DFT results

| formula | system | functional | mean distance to the nearest neighbour [Å] | height between the outermost atoms [Å] | distance from a replaced site to the nearest atom of the rest of the film [Å] |
|---|---|---|---|---|---|
| SnAgNi2 | (100) slab, t_film ≈ 9 Å, surface ∥ parent {0001}_hex, Ge replacing the outermost Sn | DFT (PBEsol) | 2.493 | 7.095 | 2.380 |